First-principles data

Pd5PtCu2 (Pbam)
functional: r2SCAN
unscreened plasma energy of free electrons: 5.67 eV
least unscreened plasma energy over polarisations: 5.51 eV
plasmonic quality −ε1/ε2 at 633 nm: 0.80
sunlight absorbed by an opaque piece: 26 %
daylight through a 10 nm film: 22 %
width of hyperbolic range: 0.00 eV

trigonal Ba2CdZnO2Te2 (P3m1)
functional: HSE06
calculated band gap: 2.7 eV